an O vacancy near the interface of amorphous HfO2 on monolayer WSe2, 4.6 Å into the amorphous HfO2 from interface 1, at a site bonded to 4 Hf
functional: HSE06+D3(BJ)
remark: one site in one model
net spin moment (charge state +2): 0.00 μB
shortest distance across the vacancy, Hf-Hf (charge state +2): 3.31 Å

anatase TiO2(101) after fluorination to 10.3 F nm⁻², reaction Ti* + 4 F* + 2 HCOOH(g) → Ti vacancy + TiF2(HCOO)2(g) + 2 HF(g) at a top Ti atom (originally bonded to 4 O and 2 F), 1.16 nm² cell
functional: r2SCAN+rVV10
remark: this method missed its lab check on which materials etch
overall reaction energy per atom removed: 4.27 eV

single adatom of Ag at a step of type A (square microfacet) on Pt(111)
functional: transition-state theory on PBEsol
remark: the same calculation in r2SCAN+rVV10 missed its lab check on barriers
rate per path of descending the step by a hop (25 °C): 1.8e+08 s⁻¹
rate per path of descending the step by a hop (100 °C): 1.1e+09 s⁻¹
rate per path of descending the step by a hop (250 °C): 8.6e+09 s⁻¹
rate per path of descending the step by a hop (400 °C): 2.7e+10 s⁻¹

amorphous Ga-Zn oxide (Ga:Zn = 2:1), O atom (bonded to 2 Ga; 3.78 Å from the defect) at an O vacancy holding one H (charge +1; as H on metal; the missing O was bonded to 2 Ga and 1 Zn; nearest metals Ga at 1.6 Å, Zn at 2.4 Å, Ga at 2.4 Å, Ga at 3.1 Å and Ga at 3.1 Å)
functional: r²SCAN
remark: such values missed their lab check; a learned potential made the glass
quadrupole coupling C_Q of ¹⁷O: -5.65 MHz
field-gradient asymmetry η: 0.56

amorphous oxide of In and Ga in the atomic ratio 3:1, O atom (neighbours Ga at 1.86 Å (which has 4 O), In at 2.14 Å (6 O), In at 2.32 Å (6 O), In at 2.39 Å (6 O)), defect-free, quenched sample 7, 1 eV broadening, energy scale calibrated to ZnO's measured peak
functional: r2SCAN with a full core hole
remark: not checked against measurements; a learned potential made the glass
peak cross-section of the O K-edge absorption (1st of 2 peaks): 1.36 Mb
peak cross-section of the O K-edge absorption (2nd of 2 peaks): 0.86 Mb

InGaZnO4 in P2/m, monoclinic, vacancy-Ga pair (V_Zn–Ga_Zn), with its cations ordered, net spin 1 μB at charge 0 and 0 μB at charge -1
functional: r2SCAN + one-dimensional multiphonon theory with HSE06 coupling
remark: one charge is never the lowest (negative U); from an extrapolated curve; near or past the s-wave limit, so it only shows fast capture; such values missed their lab check badly, and real capture can be far faster
direct multiphonon capture cross-section at 300 K (hole capture at charge -1): 7.3e-15 cm²

zinc-blende GaAs in F-43m, cubic, vacancy-Si pair (V_As–Si_As), charge +1, spin 1/2, about Cs symmetry, nucleus: Ga with 4 As at 2.45 to 2.48 Å, 4.03 Å from the atom with the most spin
functional: HSE06
remark: this charge is never the stable one; the isotropic part lacks core polarization
principal ⁶⁹Ga hyperfine value (smallest in size): 57.5 MHz
principal ⁶⁹Ga hyperfine value (middle in size): 58.8 MHz
principal ⁶⁹Ga hyperfine value (largest in size): 71.3 MHz

the reaction AlH3(N(CH3)3)* → AlH3* + N(CH3)3* on Al/Ni-terminated NiAl(110) precovered with 2.1 PF3 per nm², 0.94 nm² cell
functional: optB88-vdW//rev-vdW-DF2
remark: the same calculation in rev-vdW-DF2 missed its lab check on clean surfaces' barriers; only an estimate, as no saddle converged
activation barrier from the adsorbed reactant: 0.89 eV
energy of the transition state relative to the gas-phase reactant: -1.19 eV

reconstructed, initially unterminated m-HfO2(001) with 2 Cl substituting for each O (5.7 per nm²), recoil ejection of HfCl4 from the surface, kick along the outward normal to the group HfCl4 as a whole with ligands that it shared with its neighbours, which has 2 Hf-O and 3 Cl-Hf bonds to the surface and whose Hf lies 2.26 Å below the highest atom, 1.06 nm² cell at 0 K
functional: r²SCAN
remark: not checked against measurements
frozen-atom removal energy (to take neutral HfCl4 far away with every atom frozen): 8.60 eV

hydroxylated monoclinic ZrO2(-111), with 4.5 bridging OH per nm², Ti atom (in Cl3Ti; bonded to 3 Cl, and to 2 O of the surface) of the adsorbed product of the step O-H* + TiCl4 → O-TiCl3* + HCl, coverage 0.75 per nm²
functional: PBEsol ΔSCF on r2SCAN+rVV10 geometries
remark: its lab check passed, but had no case like this; its calibration, in a metal, may not carry over; the product may have lower forms; less sure, as electrons probably drifted into a level that the hole pulls down; less sure for a transition metal in a compound
core-level Ti 2p3/2 binding energy (from the vacuum level of the adsorbate-free surface, calibrated to one measured line): 461.74 eV

cassiterite (SnO2), Os replacing Sn, in its lowest form at each charge
functional: r²SCAN
remark: the supercell may bias an open shell's anisotropy; not checked against measurements
lowest principal value of the elastic dipole (positive if it expands the crystal) (charge +1, Fermi level at the valence band top): -8.0 eV
middle principal value of the elastic dipole (positive if it expands the crystal) (charge +1, Fermi level at the valence band top): -5.5 eV
highest principal value of the elastic dipole (positive if it expands the crystal) (charge +1, Fermi level at the valence band top): -3.2 eV

ZrB2 in P6/mmm, hexagonal, interstitial Fe (Fe_i) diffusion
functional: RPBE on r2SCAN geometries
remark: not checked against measurements
migration barrier (within the (001) plane): 1.39 eV
migration barrier (in all three dimensions): 1.70 eV
energy of the true interstitial above the lowest form, where it takes a host atom's site: 0.71 eV
migration barrier as a true interstitial, never resting on a host atom's site: 0.68 eV

aqueous oxidation of the Si-H bond of SiH-H on an edge of a ten-atom cage cut from silicon and capped with H, as on a (100) face (a cluster model of silicon) by H2O2 with F⁻, 3 further explicit waters, etchant at 1 mol/L, its parts already together, multistep oxidation
functional: LC-ωPBE-D3(BJ)/SMD//B3LYP-D4
remark: this method missed its lab check
Gibbs energy of the reactant complex relative to the separated reactants (25 °C): 25.4 kJ/mol
Gibbs energy of the first transition state relative to the separated reactants (Si-O forms and 2 H transfers, 25 °C): 76.9 kJ/mol
Gibbs energy of the intermediate relative to the separated reactants (adduct, 25 °C): 82.8 kJ/mol
Gibbs energy of the second transition state relative to the separated reactants (H-O forms, Si-H breaks, O-O breaks and H transfer, 25 °C): 150.2 kJ/mol
Gibbs energy of the product complex relative to the separated reactants (25 °C): -404.5 kJ/mol

polar orthorhombic HfO2 (space group 29) with cation-site Gd at 12.5% and compensating O vacancies on 3.12% of the O sublattice, (111) film at +2% biaxial strain, one quasi-random Hf28Gd4O62 cell, lowest unconstrained path found for polarization reversal in 32 formula units
functional: HSE06 on r2SCAN+rVV10 geometries
remark: 4f levels left out
calculated band gap (at the transition state): 5.12 eV

amorphous oxide of Ga and Zn in the atomic ratio 1:2, O atom (bonded to 1 Ga and 2 Zn; to 1 Ga and 3 Zn without the defect; 3.46 Å from the defect) at interstitial H (charge -1; as a hydroxyl; nearest metals Zn at 2.2 Å, Zn at 2.4 Å, Zn at 2.5 Å, Zn at 2.6 Å and Zn at 2.7 Å)
functional: r²SCAN
remark: such values missed their lab check; a learned potential made the glass; metals trap two of the electrons, and in HSE06 such forms are almost never as stable as charge +1; includes a lasting rearrangement of the glass; the sign means little, as η is near 1
quadrupole coupling C_Q of ¹⁷O: 3.43 MHz
field-gradient asymmetry η: 0.92

a-In–Ga–Zn–O with cation ratio In:Ga:Zn = 1:3:6, Zn atom (with a share of the trapped electrons; neighbours O at 2.00, 2.04 and 2.09 Å; nearest metal Ga at 2.37 Å; 5.36 Å from the defect) at an O vacancy holding one H (charge -1; as H on metal; the missing O was bonded to 2 Ga and 2 Zn; nearest metals Zn at 1.8 Å, Zn at 2.2 Å, Ga at 2.7 Å, Ga at 3.1 Å and Ga at 3.4 Å)
functional: r²SCAN
remark: such values missed their lab check; a learned potential made the glass; it may ionize in a larger cell; metals trap two of the electrons, and in HSE06 such forms are almost never as stable as charge +1
quadrupole coupling C_Q of ⁶⁷Zn: 30.9 MHz
field-gradient asymmetry η: 0.51